First-principles data

LiFeHfZrO6 [R3]; TASK; magnetic moment per atom: 0.5 μ_B/atom
CeCu2Pb2 [I4/mmm]; HSE06; magnetic moment per atom: 0.2 μ_B/atom
Sr3MoO6 [C2/m], -2.25% uniaxial strain along [010]; evGW0@r²SCAN; calculated smallest direct gap: 4.489 eV
Ag2UF6 [P-62m]; GGA-PBEsol (remark: without LO-TO splitting); highest optical phonon frequency at Γ: 451 cm^-1
TiNb3S6Se2 [R-3m]; PET-OMAD-S (machine-learned potential) (remark: without LO-TO splitting); highest optical phonon frequency at Γ: 353 cm^-1
Cd2Be3O5 [I-4m2]; r²SCAN; calculated bandgap energy: 1.7 eV
MoCr4In [F-43m]; optPBE-vdW; ΔEf: 0.2 eV per atom
Ta2GaSi [P6_3/mmc]; SOGGA; V/N: 17 Å3/atom
Mg2Cd5S5Se2 [R3m]; r²SCAN; V/N: 20 Å3/atom
Ba5CuZn4 [P4/mmm]; PET-MAD-S 1.6 (machine-learned potential); V/N: 33 Å3/atom
Ta2WSi3C6 [P3m1]; r²SCAN; V/N: 12 Å3/atom
Ti2PdAg [Fm-3m]; r²SCAN+SOC; magnetic moment per atom: 0.6 μ_B/atom
Cu2ZnCdGa2S6 [P1], +2.4% biaxial strain in the (001) plane, other dimensions held; HSE06; calculated smallest direct gap: 1.482 eV; hole effective mass (harmonic mean over directions): 0.533 m_e; strain energy per atom: 11.99 meV per atom; average in-plane stress (σxx + σyy)/2 (tensile > 0): 3.744 GPa
In2Ga3P4As [Cm], +1% uniaxial strain along [100]; HSE06; calculated smallest direct gap: 1.616 eV; strain energy per atom: 0.840 meV per atom; uniaxial stress σ (positive in tension): 1.351 GPa
BaRhIrSi2 [I-4m2]; HSE06; DOS within ~0.2 eV of EF: 0.170 states/eV per atom
Pb5S2Se2Te [C2/m], -2.25% uniaxial strain along [010]; HSE06; calculated smallest direct gap: 0.736 eV; strain energy per atom: 6.364 meV per atom; uniaxial stress σ (positive in tension): -3.179 GPa